Computed values

Gd₃O₄Cl (Cmcm) | DFT (r2SCAN) | CBM effective mass 0.73 m_0
HfTi₂NiRh₂Al₃ (Amm2) | DFT (r2SCAN) | EFG Vzz (Rh) 14.3 ×10²¹ V/m² | ηQ(Rh) 0.11
Sc2Zr2BiAs (I4mm) | DFT (r2SCAN) | DOS(EF) (with SOC) 1.00 per eV per atom
Cs₂AgI₃ (Pnma) | r²SCAN+rVV10 | EFG Vzz (Ag) -2.30 ×10²¹ V/m² | ηQ(Ag) 0.74
Y₄Cu₃In (Pmm2) | DFT (r2SCAN) | minimum Cu–Cu interatomic distance 2.66 angstrom | shortest Cu–In bond length 2.78 angstrom | shortest Y–Cu bond length 2.83 angstrom
Ba₅RhBi₂ (Pbam) | hybrid DFT (HSE06) | calculated band gap in the presence of spin-orbit coupling 0.00 eV
TiMoS₃ (P2₁/m) | DFT (r2SCAN) | color coordinate L* 65 | a* 0.00 | CIELAB yellow-blue coordinate b* -2 | CIELAB chroma C* 2
Ra₂NbVO₆ (I4/mmm) | r²SCAN+U | EFG Vzz (Ra) 1.96 ×10²¹ V/m² | ηQ(Ra) 0.00 | EFG Vzz (Nb) -4.35 ×10²¹ V/m² | ηQ(Nb) 0.00 | Nb quadrupolar coupling constant CQ (absolute value) 33.7 MHz | Nb NQR frequency ν_NQR (highest line) 5.61 MHz